| crystal | space group | case | theory | remark | work function [eV] |
|---|---|---|---|---|---|
| Pt3Cu | P4/mmm | (110) surface, 3.9 Å film | vdW-DF2 | - | 5.91 |
| Ni8Al | I4/mmm, no. 139 | (001) face, 5.2 Å film | HISS | doubtful: the cells may be in different spin or electronic states, so their differences needn't come from the stated change | 4.05 |
| Y2Au2Bi | P4/mbm, no. 127 | (100) face, 11.8 Å film | rev-vdW-DF2 | - | 3.90 |
| ScAg8 | I4/mmm, no. 139 | (110) face, 18.3 Å film | GGA-PBEsol | - | 4.35 |
| SrMg2Cu2Sn2 | R-3m, no. 166 | (11-20) face, 11.2 Å film | r²SCAN | - | 3.90 |
| Y2Ni6B | - | (111) film, about 9 Å thick (on the ordered crystal's own axes), with La for the outermost Y | GGA-PBEsol | - | 3.03 |
| NiCuTe | F-43m, no. 216 | (110) face, 8.2 Å film | GGA-PBEsol | - | 4.73 |
| Co3PdNi2 | P-6m2, no. 187 | (11-20) face, 7.6 Å film | GGA-PBEsol | - | 4.62 |